According to r2SCAN+rVV10, perovskite ZrBaS3 [#62] has a crystallographic density Dx of 4.34 g cm⁻³, an E_hull (compound itself excluded from the hull) of -32 meV per atom and a cohesive energy (E_coh) of 5.65 eV/atom. At the r2SCAN+D4 level, CuNBr [#164] shows a crystallographic density Dx of 4.06 g cm⁻³ and an E_hull (compound itself excluded from the hull) of 11 meV per atom. At the r2SCAN meta-GGA level, 3R-FeAgO2 shows a crystallographic density Dx of 6.57 g cm⁻³, an E_hull (compound itself excluded from the hull) of -6 meV per atom and a cohesive energy (E_coh) of 4.42 eV/atom. In experiments on it, the density is 6.39 g/cm³ (delafossite, single crystal, Berman balance in toluene). According to r2SCAN meta-GGA, ReAl2 [P6222] (no spin) has a crystallographic density Dx of 9.29 g cm⁻³, a cohesive energy (E_coh) of 5.24 eV/atom and a DOS at the Fermi level of 0.518 per eV per atom. According to r2SCAN meta-GGA, Ge3SeS2 [#62] has a crystallographic density Dx of 4.33 g cm⁻³, an E_hull (compound itself excluded from the hull) of 44 meV per atom and a cohesive energy (E_coh) of 3.58 eV/atom. According to r2SCAN meta-GGA, LaAu [Pnma] has a crystallographic density Dx of 10.10 g cm⁻³, an E_hull (compound itself excluded from the hull) of -75 meV per atom, a cohesive energy (E_coh) of 4.57 eV/atom and a DOS at the Fermi level of 0.72 per eV per atom. According to r2SCAN meta-GGA, ZrSc [#51] has a crystallographic density Dx of 4.75 g cm⁻³, a cohesive energy (E_coh) of 4.85 eV/atom and a DOS at the Fermi level of 1.374 per eV per atom. At the r2SCAN meta-GGA level, La3PtIn5 [P-62m] shows a crystallographic density Dx of 8.13 g cm⁻³, an E_hull (compound itself excluded from the hull) of 7 meV per atom, a cohesive energy (E_coh) of 4.08 eV/atom and a DOS at the Fermi level of 0.31 per eV per atom. According to r2SCAN+rVV10, LiCu3BeBF12 [#1] has a crystallographic density Dx of 3.80 g cm⁻³ and a cohesive energy (E_coh) of 4.46 eV/atom. According to r2SCAN meta-GGA, Pd6Mg2B [#225] has a crystallographic density Dx of 8.87 g cm⁻³, an E_hull (compound itself excluded from the hull) of -114 meV per atom, a cohesive energy (E_coh) of 4.40 eV/atom and a DOS at the Fermi level of 0.25 per eV per atom. According to r2SCAN+rVV10, PtMgTe [#216] has a crystallographic density Dx of 9.08 g cm⁻³, an E_hull (compound itself excluded from the hull) of 77 meV per atom, a cohesive energy (E_coh) of 4.19 eV/atom and a DOS at the Fermi level of 0.13 per eV per atom. According to r2SCAN meta-GGA, Be4CuPt [#160] has a crystallographic density Dx of 8.39 g cm⁻³, an E_hull (compound itself excluded from the hull) of 108 meV per atom, a cohesive energy (E_coh) of 4.45 eV/atom and a DOS at the Fermi level of 0.31 per eV per atom. At the r2SCAN+rVV10 level, Na6H2TeS [#225] shows a crystallographic density Dx of 2.65 g cm⁻³ and a cohesive energy (E_coh) of 2.50 eV/atom. At the r2SCAN+D4 level, CuGeSe2Br [#31] shows a crystallographic density Dx of 5.01 g cm⁻³ and an E_hull (compound itself excluded from the hull) of 6 meV per atom. At the r2SCAN meta-GGA level, RbAsH2 [#7] shows a crystallographic density Dx of 3.16 g cm⁻³ and a cohesive energy (E_coh) of 2.37 eV/atom. According to r2SCAN meta-GGA, MoPbSr2O6 [#12] has a crystallographic density Dx of 6.36 g cm⁻³, an E_hull (compound itself excluded from the hull) of 108 meV per atom and a cohesive energy (E_coh) of 5.32 eV/atom. At the r2SCAN+rVV10 level, RaPbO3 [Pm-3m] shows a crystallographic density Dx of 9.92 g cm⁻³, an E_hull (compound itself excluded from the hull) of -39 meV per atom, a cohesive energy (E_coh) of 4.59 eV/atom and a DOS at the Fermi level of 0.11 per eV per atom. According to r2SCAN meta-GGA, Be4N2S [#227] has a crystallographic density Dx of 2.67 g cm⁻³ and a cohesive energy (E_coh) of 5.11 eV/atom. At the r2SCAN+rVV10 level, Ac2O2CN2 [#164] shows a crystallographic density Dx of 6.88 g cm⁻³, an E_hull (compound itself excluded from the hull) of -37 meV per atom and a cohesive energy (E_coh) of 6.71 eV/atom. According to r2SCAN+rVV10, Sc2BaTe4 [#62] has a crystallographic density Dx of 5.47 g cm⁻³, an E_hull (compound itself excluded from the hull) of -32 meV per atom and a cohesive energy (E_coh) of 4.60 eV/atom. At the r2SCAN+rVV10 level, Re2O5(SO4)2 [Pbcm] shows a crystallographic density Dx of 5.02 g cm⁻³, an E_hull (compound itself excluded from the hull) of -57 meV per atom and a cohesive energy (E_coh) of 4.96 eV/atom. According to r2SCAN meta-GGA, WRb3O3F3 [#146] has a crystallographic density Dx of 4.76 g cm⁻³, an E_hull (compound itself excluded from the hull) of -39 meV per atom and a cohesive energy (E_coh) of 4.88 eV/atom. At the r2SCAN meta-GGA level, TlVO5Te [#9] shows a crystallographic density Dx of 5.74 g cm⁻³, an E_hull (compound itself excluded from the hull) of 40 meV per atom and a cohesive energy (E_coh) of 4.59 eV/atom. In the lab, TlVO5Te (Pna21) shows a density of 6.103 g/cm³ (single crystal, calculated from X-ray cell, X-ray diffraction). According to r2SCAN meta-GGA, PdNiCa3 [#12] has a crystallographic density Dx of 3.72 g cm⁻³, an E_hull (compound itself excluded from the hull) of 42 meV per atom, a cohesive energy (E_coh) of 3.33 eV/atom and a DOS at the Fermi level of 0.45 per eV per atom.